When an ordered monolayer of the amine C8H19N (R-NH2 → RNH2*, R = octyl) on bare RuO2(110) (3.4 molecules per nm², 2 per cell) is calculated with rev-vdW-DF2 (remark: r2SCAN+rVV10's magnetism here may be an artefact; without spin, though the layer may be magnetic), the total number of gauche linkages in the tails is 0 per cell, the average number of bonds to the surface is 1 per molecule and the average N–Ru bond length (molecule–surface) is 2.18 Å.
We ran r2SCAN+rVV10 on rev-vdW-DF2 geometries on an ordered monolayer of the amine C10H6F17N (R-NH2 → RNH2*, R = 1H,1H,2H,2H-perfluorodecyl) on bare Cu(100) (2.63 molecules per nm², 1 per cell) (remark: this kind of calculation missed its lab check; such changes were mostly too negative) and found that its coating-induced work function change is -1.01 eV.
We ran r2SCAN+rVV10 on Zn_1 on Al(110) and found that its nearest-neighbor Al distance at the lowest-energy site is 2.61 Å, its height above the topmost atom of the clean surface at the most stable adsorption site is 1.24 Å, its atoms-in-molecules (AIM) charge at the lowest-energy site is -0.81 e and its absolute Hirshfeld spin moment of the adatom at its most stable site is 0.00 μB.
We ran HSE06 (partly with r2SCAN force constants) + T-matrix on an interstitial Li atom in monoclinic HfO₂ (charge state +1) (remark: not checked against measurements; the defect's scattering is probably a little low; a charged defect's resonance can depend on the cell's size; the host's anharmonic force constants fit less well than usual; rough, as an atom is too loosely held to be harmonic) and found that its lowest-lying phonon scattering resonance frequency, phase-shift derived, sharp or broad is 8.1 THz.
We ran r2SCAN-D4//ωB97X-D3(BJ) on the entrance-channel complex of the gas-phase Rh(CH₂CHCH₂)(CO) + H₂S → RhH(CH₂CHCH₂)(SH)(CO) oxidative addition (multiplicity: singlet) (remark: not checked against measurements) and found that its H − H(separated reactants) at 298 K is -120.1 kJ/mol.
We ran rev-vdW-DF2//r2SCAN+rVV10 on the reaction Y* + 3 F* + CH4(g) → YF2(CH3)(g) + HF(g) at the added Y atom (originally bonded to 6 F) on YF₃(010) plus one YF₃ unit (1.66 nm² surface cell) (remark: r2SCAN+rVV10 missed its lab check on which materials etch) and found that its overall reaction energy per atom removed is 5.67 eV.
When the reaction Cu(hfac)2* + H* → Cu(hfac)* + Hhfac* on Al-terminated θ-CuAl2(001) precovered with 10.9 H per nm² (1.83 nm² cell, Hhfac: hexafluoroacetylacetone (enol), hfac: hexafluoroacetylacetonate) is calculated with harmonic transition-state theory on rev-vdW-DF2 (remark: this method missed its lab check on clean surfaces' barriers; the surface itself rearranges; the layer rearranges into a higher form than its reference, and a lower one may exist; it may split as it lands; only an estimate, as no saddle converged; may be too fast, as any rise to the separated fragments isn't counted), the log10 of the forward rate coefficient in s⁻¹ per surface site at 200 °C, for unit coverages of the reactants is 3.8, the log10 of the forward rate coefficient in s⁻¹ per surface site at 300 °C, for unit coverages of the reactants is 5.4 and the log10 of the forward rate coefficient in s⁻¹ per surface site at 400 °C, for unit coverages of the reactants is 6.5.
We ran hybrid DFT (HSE06) on a Si dangling bond (backed by three C) with N in place of the Si near the interface of SiO2 on 4H-SiC(11-20) (0.8 Å into the 4H-SiC from interface 2) (remark: one site in one model; this method missed its lab check) and found that its defect level (+1/0) above E_V of 4H-SiC is 0.99 eV.
When an O atom (in O4Ru; bonded to Ru, and to Si of the surface; O-Ru 2.01 Å, O-surface Si 1.63 Å; one of 2 alike) of reacted RuO4 (inserted into a surface Si-Si bond) on bare (100)-oriented silicon surface with asymmetric dimers in a primitive (2×2) pattern (adsorbate coverage of 0.85 per nm²) is calculated with r2SCAN on r2SCAN+rVV10 geometries (remark: other products may be lower), the O Bader charge (ground state) is -1.30 e, the Bader charge on O in the core-hole state, including the charge of the hole is -0.82 e and the Bader electrons gained by the adsorbate upon core-hole creation (overestimates the charge transfer) is 0.42.
We ran DFT (r2SCAN) on the C–Ca complex (C_O–Ca_Zr) in monoclinic O₂Zr (space group P2₁/c) (q = -2, 3-coordinate O site, point group C1) and found that its d(C–O) at the defect is 1.539 Å and its total spin magnetic moment is 0 μB.
When CH₄* → CH₃* + H* on Al/Ru-terminated RuAl(110) is calculated with rev-vdW-DF2 (remark: this method missed its lab check), the E_TS − E_IS, with the adsorbed reactant as initial state is 0.60 eV and the transition-state energy relative to the gas-phase reactant is 0.40 eV.
When a Zn substitutional on B in c-BN (charge 0, spin 1/2, about C3v symmetry, nucleus: Zn with 4 N at 1.80 to 1.86 Å, part of the defect, 1.86 Å from the atom with the most spin) is calculated with DD-PBE0 on HSE06 geometries, the C_Q(⁶⁷Zn) is 57.3 MHz and the net unpaired spin inside the atomic Voronoi polyhedron is 0.093 electrons.
We ran DFT (r2SCAN) on diffusion of O-site Cl via O vacancies in bixbyite O₃Y₂ (path: the lowest for long-range travel, charge +1) (remark: a change of spin could lower the barrier; a rival form or path lies close; not checked against measurements) and found that its migration volume (positive if pressure raises the barrier) is 1.5 Å3, its rate of change of the diffusion barrier with equibiaxial tensile strain in the (001) plane, lowest value over orientations is -84 meV/%, its strain derivative of the migration barrier for biaxial strain in the (001) plane (tensile positive), maximum over orientations is 57 meV/%, its lower limit over orientations of the slope of hopping barrier versus tensile strain, uniaxial loading along [110] is -96 meV/% and its max. dE_m/dε over orientations (uniaxial stress ∥ [110], tensile ε > 0) is 86 meV/%.
When a Si dangling bond (backed by three O) near the interface of SiO2 on Si0.75Ge0.25(110) strained to Si (4.3 Å into the amorphous SiO2 from interface 2, total charge 0, reaction: Si• + H2O → Si-OH + H) is calculated with r2SCAN+rVV10 (remark: one path at one site in one model; an end point may not be fully relaxed; r2SCAN's zero-point terms may not suit the hybrids; not checked against measurements), the transition-state energy relative to the isolated neutral dangling bond and gas-phase H₂O is -0.20 eV.
When one Cl2 molecule in TiSi₂O₆ (amorphous) (lowest-energy solute site in one amorphous cell, centred 3.06 Å from the nearest atom of the solute-free host, minimum solute–host separation r(Cl–O) = 2.50 Å) is calculated with r2SCAN on r2SCAN+rVV10 geometries (remark: not checked against measurements; a learned potential made the glass; for the intact gas, which may also react with the glass), the dissolution energy (referenced to the free gas, negative if favorable) is 0.03 eV.
When the Mg–Y complex (Mg_Al–Y_Al) in corundum (Al₂O₃) (charge +1, spin 1, about C1 symmetry, nucleus: Y with 8 O at 2.07 to 3.04 Å, part of the defect, 3.11 Å from the atom with the most spin) is calculated with hybrid DFT (HSE06) (remark: the isotropic part lacks core polarization), the ⁸⁹Y principal hyperfine coupling constant (smallest in magnitude) is -6.15 MHz, the ⁸⁹Y hyperfine A-tensor eigenvalue of second-largest magnitude is -6.18 MHz and the ⁸⁹Y HFC principal value (largest in magnitude) is -13.0 MHz.
When a Si vacancy near the interface of pseudomorphic Si0.5Ge0.5 on Si(001) (2.0 Å into the Si from interface 1, at a site bonded to 4 Si) is calculated with DFT (r2SCAN) (remark: one site in one model; a nearby site is lower; a lower state of another sort isn't counted; the same calculation in HSE06 missed its lab check), the U_eff (q = +1) is 0.01 eV, the U_eff (q = 0) is 0.52 eV and the U_eff (q = -1) is 0.05 eV.
We ran r2SCAN+rVV10 on a surface O atom (bonded to 2 Ga, and to Al of the adsorbate; 1.8 Å below the adsorbate-free surface's top heavy atom) beside the adsorbed product of the step O-H* + AlMe3 → O-AlMe2* + CH4 on hydroxylated β-Ga₂O₃(010) (5.8 terminal OH/nm², 5.8 bridging OH/nm²) (adsorbate coverage of 0.73 per nm²) (remark: the product may have lower forms) and found that its smallest bond length d(O–Ga) is 1.81 Å, its max. O-Ga bond distance is 1.92 Å and its O–Al(ads) bond length is 1.87 Å.
When a Ge-site vacancy close to the SiO₂/Si₀.₂₅Ge₀.₇₅(001) interface with relaxed Si₀.₂₅Ge₀.₇₅ (4.7 Å from interface 2 on the Si₀.₂₅Ge₀.₇₅ side, at a site with 3 Ge and 1 Si nearest neighbours) is calculated with DFT (r2SCAN) (remark: one site in one model; one charge is only metastable; includes a wider rearrangement of the stack; not converged with the cell's size; a broken-symmetry spin state; the same calculation in HSE06 missed its lab check), the trap energy E_T − E_V for the -2/-3 transition, with respect to the Si₀.₂₅Ge₀.₇₅ valence band is 0.65 eV.
When Zr(cyclo[CCHCHCHCH])(CH3)2Cp adsorbed on Al-terminated D023-ZrAl3(110) is calculated with rev-vdW-DF2 (remark: this method missed its lab check), the formation energy with Zr(s), CH₄(g) and H₂(g) as reference states is 10.04 eV.
When substitutional Au on the Ti site in amorphous Ti₃₈B₂₅N₃₇ (averaged over sites) is calculated with RPBE on r2SCAN geometries (remark: not checked against measurements; a learned potential made the glass), the E_sub (vs. bulk Au and bulk Ti) is 3.78 eV.
When an In atom (bonded to 6 O; 3.41 Å from the defect) at interstitial H (charge -1; as a hydroxyl; nearest metals In at 2.6 Å, In at 2.6 Å, In at 2.7 Å, In at 2.7 Å and In at 3.1 Å) in amorphous In-Ga-O with In:Ga = 3:1 is calculated with LAK on r2SCAN geometries (remark: such values missed their lab check, which had only other elements; a learned potential made the glass; metals trap two of the electrons, and in HSE06 such forms are almost never as stable as charge +1; includes a lasting rearrangement of the glass), the nuclear quadrupole interaction constant C_Q(¹¹⁵In) is 158 MHz.
We ran PBEsol on r2SCAN geometries on dissolved Re in Zr (space group P6₃/mmc) (remark: the same calculation in r2SCAN missed its lab check on differences between solutes) and found that its equilibrium vacancy-mechanism diffusion activation energy Q, measured from its lowest-energy site is 2.94 eV.
We ran DFT (r2SCAN) on the Mg–F complex (Mg_Si–Fᵢ) in 4H-CSi (space group P6₃mc) (4H polytype, charge -1, C1 but nearly Cs symmetry, local vibrational mode: the 2nd highest of 6 found about its light atoms, mostly of atoms other than the defect's F and Mg) (remark: the structure changed as it relaxed; further local modes may be missing; may lie within the host's longitudinal optical band) and found that its mode frequency (harmonic) is 995 cm⁻¹ and its harmonic LVM frequency ω with ¹³C instead of ¹²C at one C neighbor 2.08 Å from the defect Mg atom is 976 cm⁻¹.